Simulation summary

r2SCAN+rVV10 run on ZrO2 in the monoclinic P21/c phase, Gd substituting on 12.5% of cation sites and F on 6.25% of anion sites, stress-free, one quasi-random Zr28Gd4O60F4 cell (remark: not checked against measurements) finished: energy relative to the polar o-phase (Pca2_1) = -20.7 meV per formula unit
r2SCAN+rVV10//rev-vdW-DF2 run on reaction Ni(acac)2* → Ni(acac)* + acac* on Al/Ni-terminated NiAl(110) precovered with 11.0 H per nm², 1.64 nm² cell, acac: acetylacetonate (remark: the same calculation in rev-vdW-DF2 missed its lab check on clean surfaces' barriers; the saddle has no imaginary mode on a rigid slab; DFT didn't follow the whole path; the saddle is mainly another motion than the bond's breaking; the clean surface's value is doubtful; it binds differently on the clean surface) finished: transition-state destabilisation relative to the clean surface, both energies referenced to the gas (positive = less stable) = 0.72 eV
r²SCAN run on amorphous indium gallium zinc oxide with an atomic ratio of In:Ga:Zn = 4:2:3, O atom (neighbours Zn at 1.91 Å (which has 4 O), Zn at 1.97 Å (4 O), In at 2.15 Å (5 O), In at 2.36 Å (6 O); 2.5 Å from the defect) at an O vacancy with one H 3.5 Å away (charge 0; as H on metal; the missing O was bonded to 1 In, 1 Ga and 2 Zn; the metals nearest to the vacant site are In at 1.7 Å, In at 2.2 Å, In at 2.3 Å, Zn at 2.9 Å and Ga at 3.4 Å) (remark: not checked against measurements; a learned potential made the glass; this form is never the stable one in HSE06) finished: ¹⁷O isotropic hfcc = -23.4 MHz, ¹⁷O hyperfine principal value (smallest in magnitude) = -15.4 MHz, intermediate-magnitude principal component of the oxygen-17 hyperfine interaction = -15.5 MHz, largest-magnitude principal component of the oxygen-17 hyperfine interaction = -39.4 MHz
r2SCAN-D4/SMD//B3LYP-D4 run on HF-induced splitting of SiF3-NHCH3 (SiCN model cluster) at its Si–N bond under aqueous conditions, 3 further explicit waters, etchant at 1 mol/L, an alternative to the lowest path found, associative path (remark: this method missed its lab check; rough, as a constrained structure stands in for a saddle; ωB97M-V's Si-N barriers are far below those from measured etch rates) finished: maximum Gibbs energy rise from the reactants or any minimum to a later transition state at 25 °C = 72.1 kJ/mol